Formula  Space group  Case  Theory  Remark  Result
2H-WSe2  P63/mmc  -0.8% uniaxial strain along [1-100]  vdW-DF-cx  -  energy difference ΔE with respect to the unstrained lattice 0.746 meV/atom; axial stress under uniaxial loading (tensile positive) -1.472 GPa
cubic CsO4Cl  F-43m  +3.6% biaxial strain in the (111) plane, other dimensions held  revPBE  -  energy difference ΔE with respect to the unstrained lattice 3.655 meV/atom; average of the two in-plane principal stresses (tension taken as positive) 0.668 GPa
zinc selenide  -  ε$_{biax}$ = -4.5% in the (001) plane  LDA  -  energy difference ΔE with respect to the unstrained lattice 26.18 meV/atom; average of the two in-plane principal stresses (tension taken as positive) -4.467 GPa
Ba2HgCuO4  P4/mmm  +2.4% biaxial strain in the (100) plane, other dimensions held  PET-OMat-S (machine-learned potential)  -  energy difference ΔE with respect to the unstrained lattice 9.427 meV/atom; average of the two in-plane principal stresses (tension taken as positive) 3.187 GPa
CuMgSe$_2$  R3m  [0001] axis strained uniaxially by -2%  PET-OMat-S (machine-learned potential)  -  energy difference ΔE with respect to the unstrained lattice 1.525 meV/atom; axial stress under uniaxial loading (tensile positive) -1.026 GPa
O$_4$TiW  Cmmm  [001] axis strained uniaxially by -1%  MACE-MPA-0 (machine-learned potential)  doubtful: it relaxed to a cell whose proportions differ from the given one's by over 8%  energy difference ΔE with respect to the unstrained lattice 0.758 meV/atom; axial stress under uniaxial loading (tensile positive) -2.088 GPa
Cl$_6$CsRbZr  F-43m  [110] axis strained uniaxially by -0.8%  PBE  -  energy difference ΔE with respect to the unstrained lattice 0.129 meV/atom; axial stress under uniaxial loading (tensile positive) -0.102 GPa
CoFeNiPt  Pmmm  ε$_{biax}$ = -1.6% in the (010) plane  PET-OMat-S (machine-learned potential)  -  energy difference ΔE with respect to the unstrained lattice 4.779 meV/atom; average of the two in-plane principal stresses (tension taken as positive) -3.949 GPa
AlGaInO$_6$Sc  Cm  ε$_{biax}$ = +0.75% in the (001) plane  MACE-MPA-0 (machine-learned potential)  -  energy difference ΔE with respect to the unstrained lattice 1.210 meV/atom; average of the two in-plane principal stresses (tension taken as positive) 2.100 GPa
ordered PbSi$_{0.5}$Ge$_{1.5}$  Cm  [001] axis strained uniaxially by +1.2%  PET-OMat-S (machine-learned potential)  -  energy difference ΔE with respect to the unstrained lattice 0.597 meV/atom; axial stress under uniaxial loading (tensile positive) 0.549 GPa
magnesium germanium nitride  P2$_1$/c  ε$_{biax}$ = +1% in the (010) plane  PBE  -  energy difference ΔE with respect to the unstrained lattice 1.450 meV/atom; average of the two in-plane principal stresses (tension taken as positive) 1.815 GPa
BiIn$_2$Sb  P2$_1$/m  ε$_{biax}$ = +1.6% in the (001) plane  PET-OMAD-S (machine-learned potential)  -  energy difference ΔE with respect to the unstrained lattice 1.467 meV/atom; average of the two in-plane principal stresses (tension taken as positive) 0.486 GPa
CrP$_8$Ta  C2  +2% biaxial strain parallel to (001), zero out-of-plane strain  PET-OMat-S (machine-learned potential)  -  energy difference ΔE with respect to the unstrained lattice 12.91 meV/atom; average of the two in-plane principal stresses (tension taken as positive) 5.992 GPa
t-zirconia  -  ε$_{biax}$ = -1.5% in the (001) plane  PBE  -  energy difference ΔE with respect to the unstrained lattice 8.893 meV/atom; average of the two in-plane principal stresses (tension taken as positive) -8.255 GPa
ordered Ge$_{0.8}$Si$_{0.2}$  C2/m  ε$_{biax}$ = +0.8% in the (100) plane  Tersoff (force field)  -  energy difference ΔE with respect to the unstrained lattice 1.576 meV/atom; average of the two in-plane principal stresses (tension taken as positive) 1.405 GPa
Pb4SSeTe2  Pmm2  -1.6% biaxial strain in the (001) plane  PET-MAD-S 1.6 (machine-learned potential)  -  energy difference ΔE with respect to the unstrained lattice 3.986 meV/atom; average of the two in-plane principal stresses (tension taken as positive) -1.272 GPa